First-principles data

1. substrate-free HfO2 film 5 cation layers thick, cut parallel to the (-111) plane of the monoclinic P21/c crystal, 4 × (O → NH) per face per cell, cell area 44 Å²: r2SCAN+rVV10 (remark: not checked against measurements) surface excess stress parallel to the cell edge of length 6.69 Å (positive values indicate tension) 2.27 N/m, tension-positive surface stress at right angles to the cell's 6.69 Å side 2.44 N/m, shear surface stress along the 6.69 Å cell edge (absolute value) 0.28 N/m